formula & case & method & remark & result \\
\hline
amorphous 1:1:2 indium-gallium-zinc oxide & In atom (neighbours O at 2.11, 2.12, 2.16 and 2.21 Å; H at 1.92 Å; nearest metal Zn at 2.99 Å; 1.92 Å from the defect) at an O vacancy holding one H (charge 0; as H on metal; the missing O was bonded to 1 In, 1 Ga and 1 Zn; nearest metals In at 2.0 Å, Zn at 2.2 Å, Ga at 2.4 Å, Zn at 3.1 Å and Zn at 3.2 Å) & HSE06 on r2SCAN geometries & not checked against measurements; a learned potential made the glass; it may ionize in a larger cell; this method's Ga and In couplings were 30 to 70% too small in two measured radicals; the isotropic part lacks core polarization; this form is never the stable one in HSE06 & ¹¹⁵In Fermi contact hyperfine coupling 1742 MHz; weakest principal hyperfine coupling to the indium-115 nucleus 1707 MHz; ¹¹⁵In HFCC (intermediate-magnitude principal component) 1708 MHz; strongest principal hyperfine coupling to the indium-115 nucleus 1811 MHz \\
low-density amorphous InGaZnO$_4$ (4.75 g/cm³) & In atom (neighbours O at 2.00, 2.06, 2.12 and 2.13 Å; nearest metal In at 3.20 Å; 2.42 Å from the defect) at an O vacancy holding one H (charge 0; as H on metal; the missing O was bonded to 3 In; nearest metals In at 2.2 Å, In at 2.3 Å, In at 2.4 Å, Zn at 3.2 Å and In at 3.7 Å) & HSE06 on r2SCAN geometries & not checked against measurements; a learned potential made the glass; it may ionize in a larger cell; this method's Ga and In couplings were 30 to 70% too small in two measured radicals; the isotropic part lacks core polarization; this form is never the stable one in HSE06 & ¹¹⁵In Fermi contact hyperfine coupling -73.0 MHz; weakest principal hyperfine coupling to the indium-115 nucleus -65.0 MHz; ¹¹⁵In HFCC (intermediate-magnitude principal component) -74.0 MHz; strongest principal hyperfine coupling to the indium-115 nucleus -82.0 MHz \\
amorphous 5:1:6 indium-gallium-zinc oxide & In atom (neighbours O at 2.10, 2.15, 2.16, 2.19 and 2.20 Å; nearest metal Zn at 2.99 Å; 2.3 Å from the defect) at an O vacancy with one H 3.5 Å away (charge 0; as H on metal; the missing O was bonded to 3 In; the metals nearest to the vacant site are In at 2.0 Å, In at 2.3 Å, In at 2.5 Å, In at 2.8 Å and Zn at 3.4 Å) & HSE06 on r2SCAN geometries & not checked against measurements; a learned potential made the glass; it may ionize in a larger cell; this method's Ga and In couplings were 30 to 70% too small in two measured radicals; the isotropic part lacks core polarization; this form is never the stable one in HSE06 & ¹¹⁵In Fermi contact hyperfine coupling 114 MHz; weakest principal hyperfine coupling to the indium-115 nucleus 104 MHz; ¹¹⁵In HFCC (intermediate-magnitude principal component) 105 MHz; strongest principal hyperfine coupling to the indium-115 nucleus 133 MHz \\
amorphous indium-gallium oxide (1:2 In:Ga) & In atom (neighbours O at 2.11, 2.14, 2.20, 2.24 and 2.32 Å; H at 1.87 Å; nearest metal Ga at 3.02 Å; 1.87 Å from the defect) at an O vacancy with one H 2.5 Å away (charge 0; as H on metal; the missing O was bonded to 1 In and 3 Ga; the metals nearest to the vacant site are Ga at 1.8 Å, Ga at 2.0 Å, Ga at 2.3 Å, In at 2.6 Å and Ga at 3.2 Å) & r²SCAN & not checked against measurements; a learned potential made the glass; this method's Ga and In couplings were 30 to 70% too small in two measured radicals; the isotropic part lacks core polarization; this form is never the stable one in HSE06 & ¹¹⁵In Fermi contact hyperfine coupling -56.2 MHz; weakest principal hyperfine coupling to the indium-115 nucleus -50.9 MHz; ¹¹⁵In HFCC (intermediate-magnitude principal component) -58.4 MHz; strongest principal hyperfine coupling to the indium-115 nucleus -59.4 MHz \\
amorphous indium-gallium oxide (1:1 In:Ga) & In atom (neighbours O at 2.04, 2.07 and 2.20 Å; nearest metal Ga at 3.03 Å; 1.58 Å from the defect) with the most spin in its sphere at an O vacancy with one H 3.2 Å away (charge 0; as H on metal; the missing O was bonded to 1 In and 2 Ga; the metals nearest to the vacant site are In at 1.6 Å, Ga at 2.0 Å, Ga at 2.7 Å, Ga at 3.5 Å and In at 3.7 Å) & HSE06 on r2SCAN geometries & not checked against measurements; a learned potential made the glass; this method's Ga and In couplings were 30 to 70% too small in two measured radicals; the isotropic part lacks core polarization; this form is never the stable one in HSE06 & ¹¹⁵In Fermi contact hyperfine coupling 5046 MHz; weakest principal hyperfine coupling to the indium-115 nucleus 4928 MHz; ¹¹⁵In HFCC (intermediate-magnitude principal component) 4929 MHz; strongest principal hyperfine coupling to the indium-115 nucleus 5281 MHz \\
amorphous In-Ga-Zn oxide (In:Ga:Zn = 2:3:1) & metal with the most spin at an O vacancy holding one H (charge 0; with one electron trapped on metals) & LAK on r2SCAN geometries & not checked against measurements; a learned potential made the glass; the isotropic part lacks core polarization; such forms are almost never the stable ones; some sites may ionize in a larger cell; some sites aren't minima in HSE06 & mean ¹¹⁵In Fermi-contact coupling over 9 sites that are In 4016 MHz; A$_{iso}$(¹¹⁵In) (min. of 9 sites where that metal is In) 1644 MHz; highest ¹¹⁵In Fermi contact hyperfine coupling over 9 sites where the metal in question is In 8297 MHz; A$_{iso}$ of ¹¹⁵In, 1σ scatter over 9 sites where that is In 2264 MHz \\
amorphous 10:1:1 indium-gallium-zinc oxide & In atom (neighbours O at 2.11, 2.18, 2.28, 2.31, 2.35, 2.43 and 2.58 Å; nearest metal In at 3.03 Å; 4.6 Å from the defect) at an O vacancy (charge +1; the missing O was bonded to 2 In and 1 Ga; nearest metals In at 1.8 Å, In at 2.2 Å, Ga at 2.8 Å, In at 3.2 Å and In at 3.5 Å) & LAK on r2SCAN geometries & not checked against measurements; a learned potential made the glass; it may ionize in a larger cell; the isotropic part lacks core polarization; this form is never the stable one in HSE06 & ¹¹⁵In Fermi contact hyperfine coupling 54.9 MHz; weakest principal hyperfine coupling to the indium-115 nucleus 54.3 MHz; ¹¹⁵In HFCC (intermediate-magnitude principal component) 54.7 MHz; strongest principal hyperfine coupling to the indium-115 nucleus 55.7 MHz \\
amorphous In-Zn oxide (In:Zn = 5:1) & In atom (neighbours O at 2.06, 2.09, 2.13, 2.15 and 2.42 Å; nearest metal In at 3.15 Å; 2.48 Å from the defect) at an O vacancy with one H 3.6 Å away (charge 0; as H on metal; the missing O was bonded to 4 In; the metals nearest to the vacant site are In at 2.0 Å, In at 2.2 Å, In at 2.4 Å, In at 2.5 Å and In at 3.5 Å) & LAK on r2SCAN geometries & not checked against measurements; a learned potential made the glass; it may ionize in a larger cell; the isotropic part lacks core polarization; this form is never the stable one in HSE06 & ¹¹⁵In Fermi contact hyperfine coupling 143 MHz; weakest principal hyperfine coupling to the indium-115 nucleus 140 MHz; ¹¹⁵In HFCC (intermediate-magnitude principal component) 142 MHz; strongest principal hyperfine coupling to the indium-115 nucleus 147 MHz \\
amorphous indium-gallium oxide (2:1 In:Ga) & In atom (neighbours O at 2.04, 2.10, 2.11 and 2.14 Å; nearest metal Ga at 3.38 Å; 4.35 Å from the defect) at an O vacancy (charge +1; the missing O was bonded to 2 In and 1 Ga; nearest metals In at 2.0 Å, Ga at 2.0 Å, In at 2.0 Å, In at 3.5 Å and In at 3.9 Å) & LAK on r2SCAN geometries & not checked against measurements; a learned potential made the glass; the structure isn't a minimum in HSE06; it may ionize in a larger cell; the isotropic part lacks core polarization; this form is never the stable one in HSE06 & ¹¹⁵In Fermi contact hyperfine coupling 92.0 MHz; weakest principal hyperfine coupling to the indium-115 nucleus 91.0 MHz; ¹¹⁵In HFCC (intermediate-magnitude principal component) 92.0 MHz; strongest principal hyperfine coupling to the indium-115 nucleus 94.0 MHz \\
amorphous In-Ga-Zn oxide (In:Ga:Zn = 2:1:1) & In atom (neighbours O at 2.11, 2.18, 2.20, 2.21, 2.25 and 2.64 Å; nearest metal Zn at 3.24 Å; 3.97 Å from the defect) at an O vacancy with one H 2.3 Å away (charge 0; as H on metal; the missing O was bonded to 4 In; the metals nearest to the vacant site are In at 1.9 Å, In at 2.3 Å, In at 2.6 Å, In at 2.8 Å and In at 3.5 Å) & LAK on r2SCAN geometries & not checked against measurements; a learned potential made the glass; the isotropic part lacks core polarization; this form is never the stable one in HSE06 & ¹¹⁵In Fermi contact hyperfine coupling 52.8 MHz; weakest principal hyperfine coupling to the indium-115 nucleus 51.7 MHz; ¹¹⁵In HFCC (intermediate-magnitude principal component) 52.0 MHz; strongest principal hyperfine coupling to the indium-115 nucleus 54.8 MHz \\